DFT results

Calculations on one impact of a neutral 50 eV Xe atom on bare monoclinic HfO2(-111) (incident along the normal, on a line that passes 0.80 Å from O 1.2 Å below the top and 1.59 Å from Hf 1.2 Å below the top, slab at 0 K) with PBEsol on r2SCAN geometries (remark: not checked against measurements; one trajectory, not a mean) yield a lasting energy change (of the relaxed slab and whatever left it, at rest, over the untouched slab and the free projectile) of 5.83 eV.